First-principles data

Formula & Case & Functional & Remark & Infrared intensity per cell, sum of the two in-plane polarizations [km/mol] \\
\hline
α-cristobalite SiO2(101) with 4.9 single silanols per nm² & band of the antisymmetric deformation of CH3 bonded to In (4 modes per cell) at the reacting site after the step O-H* + InMe3 → O-InMe2* + CH4, 1.6 nm² cell & GGA-PBEsol & not checked against measurements; the product may have lower forms; rough, from few k-points & 8.3 \\
clean 2×1-reconstructed Si(001) surface & band of the Si-As stretch of AsH2 bonded to Si (mixed with the motion of the slab's own bonds; one mode per cell) at the reacting site after the step AsH3(g) → AsH2* + H* (at the two atoms of one dimer (bare Si and bare Ge)), 2.4 nm² supercell & GGA-PBEsol & not checked against measurements; the product may have lower forms; less sure, as it couples to atoms that were held; rough, from few k-points & 6.8 \\